DFT results

Compound & Symmetry & Functional & Result \\
\hline
SrPd2Sb & Pnma & r²SCAN & ratio of absorption cross-section to particle volume for a small sphere suspended in water at wavelengths of 400 to 700 nm 16 μm²/μm³; ratio of absorption cross-section to particle volume for a small sphere suspended in water at wavelengths of 700 to 1350 nm 5.3 μm²/μm³ \\
ScCo₄Al & F4̄3m, No. 216 & r²SCAN & plasma energy ħω_p 3.49 eV; Fermi-surface rms average of vF 2.35 ×10⁵ m/s; bulk resistivity × electron mean free path 10.5 ×10⁻¹⁶ Ω m²; spin polarization P of the electric current -21 % \\
Sr₃Al₂ & Cmmm, No. 65 & r²SCAN & normalized volume derivative of the magnetic moment, (V/M)(dM/dV) -1.34; bulk modulus B 22.9 GPa \\
Sc₃Rh₂Ag & P4/mmm, No. 123 & r²SCAN & imaginary part of the interband dielectric function at 0.5 eV 65; imaginary part of the interband dielectric function at 0.75 eV 33; imaginary part of the interband dielectric function at 1 eV 28; imaginary part of the interband dielectric function at 1.25 eV 20; imaginary part of the interband dielectric function at 1.5 eV 13; imaginary part of the interband dielectric function at 2 eV 8.2 \\
K₅V₃F₁₄ & Cccm, No. 66 & r2SCAN+U shifted to the HSE06 gap & refractive index at 589 nm for light polarized along a 1.47; refractive index n along [010] at λ = 589 nm 1.47; refractive index along the c axis at 589 nm 1.48 \\
K₈PaO₆ & R3̄, No. 148 & r2SCAN+rVV10 & unscreened intraband plasma energy 1.47 eV; lowest principal unscreened plasma frequency 0.06 eV; lowest plasmon energy 1.07 eV; onset of interband transitions 4.73 eV; energy width of the transparent range above the plasmon 3.66 eV; percentage of solar radiation absorbed by an opaque slab 86 % \\
CuSn₄S₈ & F4̄3m, No. 216 & r²SCAN & CIELAB lightness 57; a* value -1; CIE b* -3; C* (CIELAB color) 3 \\
Mg₂NbPt₃Bi₃ & Cc, No. 9 & r²SCAN & electronic DOS at the Fermi energy 0.060 per eV per atom \\
NiPd2 & Immm & r²SCAN & NN Ni–Pd separation 2.63 angstrom \\
CsCd₄As₃ & R3̄m, No. 166 & r2SCAN+rVV10 & NN Cd–As separation 2.65 angstrom; NN Cs–As separation 3.65 angstrom \\
Cu2Au8Zn3 & Cmmm & r²SCAN & interband ε2 averaged over 800–2500 nm 39 \\
NaBa₃BiO₆ & R3̄c, No. 167 & r²SCAN & r²SCAN bandgap excluding SOC 2.54 eV \\